Within DFT (r2SCAN), Ta2Co3Cu in R-3m (+2.25% shear strain between [0001] and [1-100]) is found to have a lowest optical phonon at the zone centre (negative if imaginary) of -75.14 cm⁻¹.

Within hybrid DFT (HSE06), BiPdOs in F-43m is found to have a lowest optical phonon at the zone centre (negative if imaginary) of 152.8 cm⁻¹.